Simulation summary

When the reaction Si-H + H2 → Si-H + H2 of one molecule with one Si-H bond in a-SiN:H with 20 at.% H (Si44N62H26 model) (one representative scissile bond of 1.48 Å, first coordination shells: 1 H and 3 N around the attacked Si, 1 Si around the leaving H) is calculated with r2SCAN+rVV10 (remark: the glass is a bond-switching model; other bonds change too), the zero-point correction to the transition-state energy (relative to the free gas and the empty glass) is 0.11 eV.
We ran r2SCAN+rVV10 on the reaction Si-O + H2O → Si-OH + H-O of one molecule with one Si-O bond in borosilicate glass (Si30B8O72 model, Si:B = 15:4) (attack at the Si of one SiO4 unit, 1.63 Å bond taken as typical, leaving O shared by 2 Si with a bridging angle of 124°) (remark: the glass is a bond-switching model; a higher saddle may lie on the way) and found that its zero-point correction to the transition-state energy (relative to the free gas and the empty glass) is 0.02 eV.